Simulation summary

Sc6As5S [C2/m]; r2SCAN; density 4.67 g/cm³; energy above competing phases -3 meV/atom; cohesive energy 5.16 eV/atom; states at Fermi level 0.18 per eV per atom
Rh4YB4 [P4_2/nmc]; r2SCAN; density 8.64 g/cm³; energy above competing phases 19 meV/atom; cohesive energy 6.27 eV/atom; states at Fermi level 0.47 per eV per atom
NiCa2Ge2 [C2/m]; r2SCAN; density 4.58 g/cm³; energy above competing phases 16 meV/atom; cohesive energy 3.95 eV/atom; states at Fermi level 0.44 per eV per atom
pyrite-type CdSe2 [Pa-3]; r2SCAN+rVV10; density 6.14 g/cm³; energy above competing phases 18 meV/atom; cohesive energy 2.71 eV/atom
Sc2Ti3Ge4 [Pnma]; r2SCAN; density 5.58 g/cm³; energy above competing phases -46 meV/atom; cohesive energy 5.04 eV/atom; states at Fermi level 0.48 per eV per atom
Cr3TiGe2C2 [P3m1]; r2SCAN; density 6.30 g/cm³; energy above competing phases 15 meV/atom; cohesive energy 5.02 eV/atom; states at Fermi level 0.50 per eV per atom
CuPr2BaO5 [P4/mbm]; r2SCAN+rVV10; density 7.04 g/cm³; energy above competing phases -34 meV/atom
Ba4SiAs4 [P-43n]; r2SCAN+rVV10; density 4.92 g/cm³; energy above competing phases -31 meV/atom; cohesive energy 4.12 eV/atom
Sc7PI12 [R-3]; r2SCAN+rVV10; density 4.92 g/cm³; energy above competing phases -23 meV/atom; cohesive energy 3.93 eV/atom
WNi6Zn [Cmmm]; r2SCAN; density 11.03 g/cm³; energy above competing phases 68 meV/atom; cohesive energy 4.73 eV/atom; states at Fermi level 0.83 per eV per atom
Al8Mn4Ca [I4/mmm]; r2SCAN; density 3.81 g/cm³; energy above competing phases 16 meV/atom; cohesive energy 3.66 eV/atom; states at Fermi level 0.44 per eV per atom
VGaO3 [P-1]; r2SCAN+U; density 5.15 g/cm³; energy above competing phases 5 meV/atom
CdRh2Fe [P4/mmm]; r2SCAN; density 10.48 g/cm³; energy above competing phases 0 meV/atom; cohesive energy 4.39 eV/atom; states at Fermi level 0.28 per eV per atom
Bi16Al31TiSb16 [C2]; r2SCAN+rVV10; density 5.25 g/cm³; energy above competing phases 57 meV/atom; cohesive energy 3.32 eV/atom
PrTa2N4 [Cmcm]; r2SCAN; density 10.76 g/cm³; energy above competing phases -13 meV/atom; states at Fermi level 0.19 per eV per atom
Pd3RhSi8 [Pm-3m]; r2SCAN; density 5.75 g/cm³; energy above competing phases 153 meV/atom; cohesive energy 4.84 eV/atom; states at Fermi level 0.21 per eV per atom
SnNa2TeO6 [P2_1/c]; r2SCAN; density 5.67 g/cm³; energy above competing phases 45 meV/atom; cohesive energy 4.11 eV/atom
V5SiC2 [I4/mcm]; r2SCAN; density 6.01 g/cm³; energy above competing phases 16 meV/atom; cohesive energy 6.02 eV/atom; states at Fermi level 0.39 per eV per atom
TcIn32Hg7Se24 [P1]; r2SCAN+rVV10; density 6.60 g/cm³; energy above competing phases 114 meV/atom; cohesive energy 2.91 eV/atom; states at Fermi level 0.11 per eV per atom
Ag3AsSe4 [Pmn21]; r2SCAN+rVV10; density 6.02 g/cm³; energy above competing phases 39 meV/atom; cohesive energy 3.00 eV/atom
YEu2 [I4/mmm]; r2SCAN+rVV10; density 5.79 g/cm³; energy above competing phases 53 meV/atom; cohesive energy 2.99 eV/atom; states at Fermi level 1.14 per eV per atom
Ru4ZnP2 [I4/mmm]; r2SCAN; density 9.87 g/cm³; energy above competing phases 191 meV/atom; cohesive energy 5.04 eV/atom; states at Fermi level 0.62 per eV per atom
NbTiCrO6 [Pc]; r2SCAN+U+rVV10; density 4.99 g/cm³; energy above competing phases 6 meV/atom
PtCs2C2 [P-3m1]; r2SCAN; density 5.51 g/cm³; energy above competing phases -52 meV/atom; cohesive energy 4.63 eV/atom
CeSbTe [Pnma]; r2SCAN+rVV10; density 7.19 g/cm³; energy above competing phases -103 meV/atom; cohesive energy 4.61 eV/atom; states at Fermi level 0.38 per eV per atom
TaMgLaSrO6 [P2_1]; r2SCAN; density 6.91 g/cm³; energy above competing phases -16 meV/atom; cohesive energy 6.64 eV/atom
SnCo4Mn3 [I4/mmm]; r2SCAN; density 8.75 g/cm³; energy above competing phases 49 meV/atom; cohesive energy 4.09 eV/atom; states at Fermi level 0.72 per eV per atom
Ca12Fe3Al4Zr8SbSi4O48 [C2]; r2SCAN+U; density 4.14 g/cm³; energy above competing phases 25 meV/atom
InPr2Te [Cmcm]; r2SCAN+rVV10; density 6.81 g/cm³; energy above competing phases -12 meV/atom; states at Fermi level 0.51 per eV per atom
Al4FeMn3 [P4/mmm]; r2SCAN; density 5.01 g/cm³; energy above competing phases 16 meV/atom; cohesive energy 3.89 eV/atom; states at Fermi level 0.48 per eV per atom
Ba4HfTi3O12 [I4mm]; r2SCAN+rVV10; density 6.71 g/cm³; energy above competing phases 6 meV/atom; cohesive energy 6.77 eV/atom
Rh3Ni3Hf2 [Pmmm]; r2SCAN; density 12.53 g/cm³; energy above competing phases 0 meV/atom; cohesive energy 6.03 eV/atom; states at Fermi level 0.42 per eV per atom